Calculated properties

crystal  symmetry  method  computed direct gap Eg,dir [eV]
AsBi₂SbSr₄Zn₂  Cm  PBE0  1.335
Al₂As₃Ga  C222  B3PW91  2.412